Calculated properties

Task: estimate the SevenNet-0+D3(BJ) (machine-learned potential) result for monoclinic Ba5N2S2 (space group No. 12).
Answer: elastic Debye temperature θD 183.2 K

Q: What does DFT-r2SCAN give for monoclinic ordered Cd0.2Mg0.8S0.4Te0.6 (space group No. 8)?
A: The electron effective mass is 0.23 m0.

Q: What does DFT-r2SCAN give for tetragonal B2GeMgN4 (space group No. 121) (external pressure of 16 GPa)?
A: The volume change is -5.565 %.

Q: What does rVV10 give for monoclinic ordered WSe0.25Te1.75 (space group No. 8) (uniaxial strain ε = -1.6% along [001])?
A: The average volume per atom is 25.8 Å^3/atom.

Task: estimate the DFT-PBEsol result for orthorhombic AuP (space group No. 74).
Answer: cell parameter a 3.248 Å, cell parameter along the c axis 5.538 Å, calculated density 9.385 g/cc and mean distance to the closest neighbouring atom 2.264 Å

Task: estimate the DFT-PBEsol result for monoclinic AgCu2Ir2 (space group No. 12) (remark: doubtful: it relaxed to a cell whose proportions differ from the given one's by over 8%).
Answer: lowest zone-center optical phonon frequency (negative if imaginary) 53.27 cm-1

Task: estimate the rev-vdW-DF2 result for monoclinic ordered Sc2As0.5Sb0.5Bi (space group No. 10) (remark: doubtful: it includes the strain energy of another functional's geometry).
Answer: E_form -0.93 eV atom⁻¹

Q: What does DFT-HSE06 give for Sn2Si2CGe3 (space group Amm2) (-4.5% uniaxial strain along [001]) (remark: without LO-TO splitting)?
A: The maximum zone-center phonon frequency (no LO-TO splitting) is 558 cm-1.

Task: estimate the DFT-r2SCAN result for rhombohedral ordered Sc0.6In0.4N (space group No. 166) (remark: doubtful).
Answer: average κL at room temperature 11.32 W/m·K, κL along the c axis at room temperature 7.922 W/m·K and average κL at room temperature (isotopically pure) 11.33 W/m·K

Q: What does DFT-PBEsol give for rhombohedral Pb3S2Se2Sn (space group No. 166)?
A: The second-order elastic constant C44 is 49.75 GPa, the Poisson's ratio from the Hill-averaged bulk and shear moduli is 0.270, the longitudinal sound velocity vl (polycrystalline) is 3.594 km/s, the vt (polycrystal) is 2.018 km/s and the elastic Debye temperature θD is 224.5 K.

Task: estimate the revTPSS result for tetragonal SrY3Zn2 (space group No. 123) (in the SrCa3Zn2 lattice).
Answer: near-Fermi-level density of states (DOS, window half-width ≈ 0.2 eV) 1.488 states/eV per atom

Task: estimate the BEEF-vdW result for rhombohedral BeCd3S2Se2 (space group No. 160) (+1% (10-10) biaxial strain).
Answer: average volume per atom 25.4 Å^3/atom

Q: What does vdW-DF3-opt2 give for hexagonal BiCuIn (space group No. 186)?
A: The E_form is 0.11 eV atom⁻¹.

Task: estimate the DFT-PBEsol result for hexagonal NiPTi (space group No. 187).
Answer: E_form -1.02 eV atom⁻¹

Q: What does DFT-PBEsol give for Ni3PdZn8 (space group Pm-3m) (remark: without LO-TO splitting)?
A: The maximum zone-center phonon frequency (no LO-TO splitting) is 242 cm-1.

Task: estimate the DFT (LDA) result for orthorhombic CoGe2Ir (space group No. 31).
Answer: near-Fermi-level density of states (DOS, window half-width ≈ 0.2 eV) 0.750 states/eV per atom